Calculated properties

formula  symmetry  case  method  remark  formation energy [eV]
Rb2Ni3S4  Fmmm  neutral S vacancy, 36-atom cell, from the pure elements  r2SCAN  -  2.55
K2NaMnCl6  No. 87  neutral missing Cl atom (2-fold site), 30-site supercell, all Δμ = 0 relative to the elemental phases  PET-OMat-S (machine-learned potential)  -  1.39
Y2IrPd3Ga4  P-4m2  neutral Ga vacancy (site 3 of 3), 30-atom cell, from the pure elements  PBEsol  -  2.19
Y4AlS3  No. 65  neutral missing Y atom (next to 2 Al and 4 S), 32-site supercell, all Δμ = 0 relative to the elemental phases  MACE-MPA-0 (machine-learned potential)  -  1.93
YNi4Al  Cmmm  neutral Y vacancy, 36-atom cell, from the pure elements  HSE06  doubtful: it includes the strain energy of another functional's geometry  4.87
Ru3CoRh2Al6  No. 65  neutral missing Al atom (14-fold site), 36-site supercell, all Δμ = 0 relative to the elemental phases  HSE06  doubtful: it includes the strain energy of another functional's geometry  5.26
Sc5PS4  No. 71  neutral S self-interstitial, 30-site supercell, all Δμ = 0 relative to the elemental phases  MS1  doubtful: it includes the strain energy of another functional's geometry  3.20
Sb4SSeTe4  No. 160  neutral missing Te atom (site 3 of 4), 40-site supercell, all Δμ = 0 relative to the elemental phases  HSE06+D3(BJ)  doubtful: it includes the strain energy of another functional's geometry  2.10
SnGe4Si  No. 1  neutral Ge-on-Si antisite defect (next to 2 Ge and 2 Sn), 24-site supercell, all Δμ = 0 relative to the elemental phases  HSE06  doubtful: it includes the strain energy of another functional's geometry  -0.09
In6P2AsSb3  Pmm2  neutral In vacancy (site 2 of 6), 24-atom cell, from the pure elements  MS0  doubtful: it includes the strain energy of another functional's geometry  2.81
YRu2GeC  No. 63  neutral C self-interstitial, 30-site supercell, all Δμ = 0 relative to the elemental phases  HSE06  doubtful: it includes the strain energy of another functional's geometry  1.50
Mg2Sc3Ni3  No. 193  neutral missing Mg atom, 32-site supercell, all Δμ = 0 relative to the elemental phases  r2SCAN  -  1.55
Ti12InSn3  No. 47  neutral missing Sn atom (site 1 of 2), 32-site supercell, all Δμ = 0 relative to the elemental phases  SevenNet-l3i5 (machine-learned potential)  -  3.32
Cd8S2Se5Te  No. 8  neutral Te-on-Se antisite defect (site 5 of 5), 32-site supercell, all Δμ = 0 relative to the elemental phases  r²SCAN+D4  doubtful: it includes the strain energy of another functional's geometry  0.49
Pt4S3Se4Te  Cm  neutral Se vacancy (site 1 of 4), 24-atom cell, from the pure elements  r2SCAN  doubtful: it includes the strain energy of another functional's geometry  1.37
ZnGeN2  R3m  neutral Ge-on-Zn antisite, 28-atom cell, from the pure elements  PBEsol+D3  doubtful: it includes the strain energy of another functional's geometry  1.15
MgPt6Pd  No. 225  neutral Pd-on-Mg antisite defect, 32-site supercell, all Δμ = 0 relative to the elemental phases  PBEsol  doubtful  2.46
Pd5In  No. 155  neutral missing In atom, palladium-rich, 24 atoms/cell  r2SCAN  -  1.60
TiNbMo14  Cmmm  neutral Nb-on-Mo antisite (site 3 of 6), 32-atom cell, from the pure elements  PBEsol  -  0.02
TaNb6Pd  I4/mmm  neutral Nb-on-Pd antisite, 32-atom cell, from the pure elements  r2SCAN  -  0.17
TaNi6Cu5  No. 10  neutral Ta-on-Cu antisite defect (next to 3 Cu, 8 Ni and 1 Ta), 24-site supercell, all Δμ = 0 relative to the elemental phases  PBEsol  -  -0.61
Sn2Si5C  No. 6  neutral Sn-on-Si antisite defect (site 4 of 5), 32-site supercell, all Δμ = 0 relative to the elemental phases  r²SCAN+SOC  -  -0.74
BaLaAuTe3  No. 11  neutral Au-on-Te antisite defect (next to 1 Au), 24-site supercell, all Δμ = 0 relative to the elemental phases  r2SCAN  doubtful: it includes the strain energy of another functional's geometry  2.29
Zr6IrTe2  No. 157  neutral missing Te atom, 27-site supercell, all Δμ = 0 relative to the elemental phases  r2SCAN  -  4.36